Calculated properties

- parallel bilayer of CdI2-type ZnCl2 on H-MoTe2 in AbA AbC stacking, sites lettered from the bottom, anions in capitals, strained to a common lattice: r2SCAN+rVV10 (remark: not checked against measurements) relative energy vs. AbA BcA stacking 55.16 meV per unit cell, d_int (distance between the layers' facing atomic planes) 3.973 Å, change in electrostatic potential from the bottom vacuum to the top vacuum 71.1 mV
- parallel bilayer of SnS2 on H-MoTe2 in AbA CaB stacking, sites lettered from the bottom, anions in capitals, strained to a common lattice: rev-vdW-DF2 (remark: not checked against measurements; rough, as the gap is nearly or fully closed; sensitive to the choice of valence shells) relative energy vs. AbA BcA stacking 33.21 meV per unit cell, d_int (distance between the layers' facing atomic planes) 3.261 Å
- parallel bilayer of HfS2 on H-MoTe2 in AbA CaB stacking, sites lettered from the bottom, anions in capitals, strained to a common lattice: optB86b-vdW (remark: not checked against measurements; rough, as the gap is nearly or fully closed; sensitive to the choice of valence shells) relative energy vs. AbA BcA stacking 31.18 meV per unit cell, d_int (distance between the layers' facing atomic planes) 3.325 Å